Computed values

At the DFT-HSE06 level, Ta2Ba2O7 (space group #63) shows a calculated minimum direct energy gap of 4.42 eV.

According to derived from a search for surface states (r2SCAN), Zr4Sb2O11 (space group #15) (remark: a learned potential puts a cut that couldn't be used 0.14 J/m² lower) has a surface-to-bulk band gap ratio (semilocal DFT) of 77 %.

According to PET-MAD, the (130) surface of Ti3SnO (space group Cmcm) has an E_ads(NH3, molecular) (MLIP energies and geometries) of -1.13 eV.

According to DFT-r2SCAN, a (112)-oriented CoNbB2 surface (space group #62) has a specific surface energy of 3.10 J/m2.

At the DFT-HSE06 level, MgZn4Se5 (space group I-4) shows a calculated Eg of 2.70 eV.

At the the study of a defect in HSE06 (with r2SCAN's lattice and size correction) level, Cd on In's site in InS (space group Pnnm) shows an EC − ED (HSE06) of 1.75 eV, an EA − E_VBM of the defect (HSE06) of 0.50 eV and a HSE06 depth of the defect's deepest level from the nearer band edge of 0.50 eV.

At the DFT-r2SCAN level, sodalite-type Al6Ca4O13 (temperature: 300, carriers: electrons, doping: 19) shows a longitudinal elastic constant cl (input to AMSET) of 148 GPa.

At the r2SCAN+rVV10 level, a (10-12)-oriented ordered ThMg1.5Cd0.5 surface (space group #194) shows a specific surface energy of 1.25 J/m2.

According to DFT-PBEsol, ZrHf5N6 (space group #12) has a magnetization M of 0.00 μB/atom.

At the r2SCAN+rVV10 level, a (310)-oriented Cu3Y3Sb4 surface (space group #220) (remark: may be polar) shows a specific surface energy of 1.27 J/m2.

At the r2SCAN+rVV10 level, NbTe3 (space group Cmcm) shows a density ρ of 7.34 g/cm³, a formation energy ΔEcp relative to the most competing phases of 18 meV per atom, an E_coh of 3.96 eV/atom and a DOS at EF of 0.41 per eV per atom.

At the r2SCAN+U level, Fe8Co3ZnO16 (space group #8) shows a maximum local magnetic moment of 3.95 Bohr magnetons, a μ0M of 0.74 T and an energy advantage of parallel spin alignment over the best alternative arrangement of -175 meV per magnetic atom.

At the DFT-r2SCAN level, Al2CoMg (space group #63) shows a G of 37 GPa and a Young's modulus of 96 GPa.

At the r2SCAN+rVV10 level, Cs2Se3 (space group #36) shows a ΔEf of -1.01 eV/atom.

According to r2SCAN+rVV10, RhRe2 (space group #63) has a bulk modulus B0 of 375 GPa.

At the DFT-r2SCAN level, Ga11Nb18Sb (space group #5) shows a bulk modulus B0 of 177 GPa.